Calculated properties

At the r²SCAN+rVV10 level, one HF molecule on a suspended pristine bilayer of hexagonal SiO₂ (in its well within the opening) shows a pore expansion, average in-plane shift of the nearest O atoms away from the guest of -0.18 Å and a pore expansion, average in-plane shift of the nearest Si atoms away from the guest of -0.02 Å.
At the rev-vdW-DF2 level, H₂* on Al/Sc-terminated Al₃Sc(111) precovered with 16.4 Al*/nm² (1.16 nm² cell) shows a H–H bond length in the adsorbate of 0.75 Å.
According to harmonic transition-state theory on r²SCAN+rVV10//rev-vdW-DF2, the reaction HF* → F* + H* on Si-terminated tetragonal MoSi2(112) precovered with 16.9 F per nm² (1.24 nm² cell) (remark: the same calculation in rev-vdW-DF2 missed its lab check on clean surfaces' barriers; the layer has a lower arrangement that the search missed; the barrier may be too high, as the path starts above the reactants' lowest state; the surface itself rearranges; the layer rearranges into a higher form than its reference, and a lower one may exist; may include a further rebuilding of the surface) has a log10 of the reactive sticking probability at 300 °C, assuming no blocking by the layer of -7.6.
According to DFT-HSE06, Ge dangling bond with two Ge and one O back bonds near the Ge(001)/Al₂O₃ interface (0.3 Å into the Ge from interface 2, the lower (001) face of Ge against Al2O3, total charge 0, reaction: Ge-H + H′2 → Ge-H′ + HH′) (remark: one path at one site in one model; not checked against measurements) has an E(initial) w.r.t. isolated passivated site (q = 0) + gas-phase H₂ of 0.36 eV and a product-state energy referenced to the isolated neutral passivated defect and gaseous H₂ of 0.36 eV.
At the DFT-HSE06 level, interstitial Ga near the interface of amorphous Al2O3 on amorphous InGa3Zn2O8 (6.8 Å into the amorphous InGa3Zn2O8 from interface 1, bonded to 4 O at charge +3, bonded to 1 In + 3 O at charge +1) (remark: one site in one model; shallow levels aren't counted) shows a stable charge state across the a-InGa₃Zn₂O₈ band gap of 3 e.
At the rev-vdW-DF2//r²SCAN+rVV10 level, the reaction HBr(g) → Br(surface) + 1/2 H2(g) on initially bare Al(100), after adsorbing 3.1 Br per nm² (1.27 nm² cell) (remark: r2SCAN+rVV10 missed its lab check; a rebuilt layer, which a real surface needn't reach) shows a coverage-averaged reaction energy, 0 → this coverage of -1.42 eV.
According to collision-limit rate theory on ωB97M-V//ωB97X-D3(BJ), the gas-phase ligand exchange AlF3 + SnCl4 → AlClF2 + SnCl3F (remark: not checked against measurements; no saddle was found, and the real rate may be far lower) has an upper bound on log10(reaction probability per collision) at 100 °C (high-pressure limit) of -6.2, an upper bound on log10(reaction probability per collision) at 200 °C (high-pressure limit) of -4.6, an upper bound on log10(reaction probability per collision) at 300 °C (high-pressure limit) of -3.6 and an upper bound on log10(reaction probability per collision) at 400 °C (high-pressure limit) of -2.8.
At the DFT-HSE06 level, an As vacancy near the heterointerface of In₀.₅Ga₀.₅As grown pseudomorphically on InP(001) (0.8 Å into the In0.5Ga0.5As from interface 1, at a site bonded to 1 Ga + 3 In) (remark: one site in one model; one charge is only metastable; this method missed its lab check) shows a Fermi level position above the InP VBM where the stable charge state changes between +1 and -1 of 1.09 eV, a (+1/-1) charge transition level below the CBM of InP of 0.23 eV, a Fermi level position above the In₀.₅Ga₀.₅As VBM where the stable charge state changes between 0 and -1 of 0.57 eV, a (0/-1) charge transition level below the CBM of In₀.₅Ga₀.₅As of -0.05 eV, a Fermi level position above the InP VBM where the stable charge state changes between 0 and -1 of 1.03 eV and a (0/-1) charge transition level below the CBM of InP of 0.29 eV.
According to HSE06 on r²SCAN geometries, an O atom (bonded to 1 Ga and 3 Zn; to 1 Ga and 2 Zn without the defect; 3.30 Å from the defect) at interstitial H (charge -1; as a hydroxyl; nearest metals Zn at 2.4 Å, Zn at 2.4 Å, Zn at 2.5 Å, Zn at 2.6 Å and Ga at 2.7 Å) in amorphous GaZnO_x (Ga/Zn = 1/1) (remark: such values missed their lab check; a learned potential made the glass; metals trap two of the electrons; includes a lasting rearrangement of the glass) has a NQCC C_Q for ¹⁷O of -2.70 MHz.
At the rev-vdW-DF2 level, the reaction SiN(CH3)2* → N(CH3)2* + Si* on Sc/Si-terminated ScSi(010) (axes c < a < b) shows a d(N–Si) at the transition state for the bond being cleaved of 2.57 Å, a ν‡ (magnitude of the imaginary frequency, fixed slab) of 152 cm⁻¹, a q_Bader(ads) at the TS of -1.07 e and a zero-point energy correction to the forward activation energy of -0.04 eV.
At the PBE0-D3(BJ)/SMD//B3LYP-D4 level, Si–N bond cleavage in Si(CH₃)₂(NH₂)-NHSiH₃ (SiCN cluster model) by HO₂⁻ in aqueous solution with the anion's O–O bond left intact (3 further explicit waters, etchant at 1 mol/L, associative path) (remark: this method missed its lab check; the change with temperature is unreliable; ωB97M-V's Si-N barriers are far below those from measured etch rates) shows a log10 of the reaction rate per bond in 1/s from the Eyring equation at 80 °C with 1 M etchant of -0.1.
According to DFT-r2SCAN, Fe_In + H near the interface of amorphous HfO₂ on amorphous In₂O₃ (3.0 Å into the amorphous In2O3 from interface 1) (remark: one site in one model; a metastable level in HSE06; the glass itself may hold the carrier; not checked against measurements) has a thermodynamic transition level ε(+2/+1) relative to the valence band maximum of amorphous In₂O₃ of 1.12 eV.